DFT results

Formula; Symmetry; Case; Theory; Remark; Result
TaRh2; P6_3/mmc; neutral tantalum vacancy defect, cell size N_atoms = 36; r²SCAN; -; "average displacement of first-nearest-neighbor atoms away from the defect site -0.181 Å; greatest distance moved by any host atom 1.369 Å"
Sc6Sb3AsSe2; C2/m; neutral Sb-on-Se antisite, 36-atom cell; r²SCAN; -; "average displacement of first-nearest-neighbor atoms away from the defect site 0.057 Å; greatest distance moved by any host atom 0.063 Å"
ordered Ge3.5Si2.5C; R3m; neutral germanium vacancy defect (site 7 of 7), cell size N_atoms = 42; r²SCAN; doubtful: the result may have an error that comes from the set-up or the analysis; average displacement of first-nearest-neighbor atoms away from the defect site 0.241 Å
HfZr3CN3; P4mm; neutral carbon vacancy defect, cell size N_atoms = 32; r²SCAN; -; "average displacement of first-nearest-neighbor atoms away from the defect site 0.057 Å; greatest distance moved by any host atom 0.096 Å"
ordered Ga0.625Al0.375P; Pm; neutral phosphorus vacancy defect (site 3 of 8), cell size N_atoms = 32; r²SCAN; -; "average displacement of first-nearest-neighbor atoms away from the defect site -0.113 Å; greatest distance moved by any host atom 0.337 Å"
CrIr2; P-62m; neutral iridium vacancy defect (12-fold site), cell size N_atoms = 27; r²SCAN; -; "average displacement of first-nearest-neighbor atoms away from the defect site -0.038 Å; greatest distance moved by any host atom 0.096 Å"
Sr2MgRhO6; I4/m; neutral strontium vacancy defect, cell size N_atoms = 30; r²SCAN; not the ground state; "average displacement of first-nearest-neighbor atoms away from the defect site 0.039 Å; greatest distance moved by any host atom 0.278 Å"
La6SiP2Se3; C2/m; neutral silicon antisite on the selenium site (site 1 of 2), cell size N_atoms = 36; r²SCAN; -; "average displacement of first-nearest-neighbor atoms away from the defect site -0.056 Å; greatest distance moved by any host atom 0.062 Å"
YCuAl2; C2/m; neutral copper vacancy defect (site 2 of 2), cell size N_atoms = 36; r²SCAN; -; "average displacement of first-nearest-neighbor atoms away from the defect site -0.037 Å; greatest distance moved by any host atom 0.059 Å"
Ta10Nb3; P-1; neutral tantalum vacancy defect (next to 8 Ta), cell size N_atoms = 26; r²SCAN; -; "average displacement of first-nearest-neighbor atoms away from the defect site -0.154 Å; greatest distance moved by any host atom 0.188 Å"
Fe11Co2Pt2Ni; Pmm2; neutral nickel antisite on the platinum site (next to 2 Co, 10 Fe and 2 Ni), cell size N_atoms = 32; r²SCAN; doubtful: the result may have an error that comes from the set-up or the analysis; average displacement of first-nearest-neighbor atoms away from the defect site -0.036 Å
Ni6In2N; Fm-3m; neutral nitrogen vacancy defect, cell size N_atoms = 36; r²SCAN; -; "average displacement of first-nearest-neighbor atoms away from the defect site -0.006 Å; greatest distance moved by any host atom 0.050 Å"
Ba2MgAu4Zn3; P-4m2; neutral gold vacancy defect (site 3 of 3), cell size N_atoms = 30; r²SCAN; -; "average displacement of first-nearest-neighbor atoms away from the defect site 0.060 Å; greatest distance moved by any host atom 0.234 Å"
Nb4AsP3; Pm; neutral P vacancy (site 1 of 6), 32-atom cell; r²SCAN; -; "average displacement of first-nearest-neighbor atoms away from the defect site 0.026 Å; greatest distance moved by any host atom 0.061 Å"
Co8Ni; I4/mmm; neutral Ni-on-Co antisite (next to 11 Co and 1 Ni), 27-atom cell; r²SCAN; -; "average displacement of first-nearest-neighbor atoms away from the defect site 0.000 Å; greatest distance moved by any host atom 0.005 Å"
Ca8Bi5S; I-4; neutral Ca vacancy (9-fold site), 28-atom cell; r²SCAN; -; "average displacement of first-nearest-neighbor atoms away from the defect site -0.168 Å; greatest distance moved by any host atom 0.946 Å"